DFT results

film of monoclinic MoTe2 (001) on zircon GdVO4 (100) by r²SCAN+rVV10 with HSE06 band edges (remark: this method failed a lab check: a barrier's change between two metals on one substrate; 4f levels left out) => electron barrier 0.90 eV, hole barrier 3.56 eV